Simulation summary

r²SCAN gives SrCo2S2 (I4/mmm) a density of 5.27 g/cm³, an energy above competing phases of 257 meV/atom, a cohesive energy of 4.35 eV/atom and a states at Fermi level of 0.47 per eV per atom.